{"formula": "Al4CO4", "sg": "Cmc21", "case": "(110) surface, 9.6 Å film", "xc": "rSCAN", "calculated bandgap [eV]": 0.28}
{"formula": "tetragonal zirconium cobalt phosphide (ZrCo2P2)", "sg": "No. 139", "case": "(100) surface plane, 3.7 Å thick layer", "xc": "DFT-PBEsol", "near-Fermi-level density of states (DOS, window half-width ≈ 0.2 eV) [states/eV per atom]": 0.814, "largest local spin magnetic moment μ_spin [μ_B]": 0.000}
{"formula": "monoclinic Ni7CoSi2Ge2", "sg": "No. 6", "case": "Fe incorporated on the Ni sublattice (next to 1 Co, 1 Ge, 7 Ni and 4 Si), 1 of 14 replaced", "xc": "optB88-vdW", "near-Fermi-level density of states (DOS, window half-width ≈ 0.4 eV) [states/eV per atom]": 0.567}
{"formula": "InAl4As3Sb2", "sg": "Cm", "case": "neutral In-on-As antisite (site 2 of 3), 30-atom cell", "xc": "DFT (LDA)", "calculated E_gap (HOMO-LUMO) [eV]": 0.000}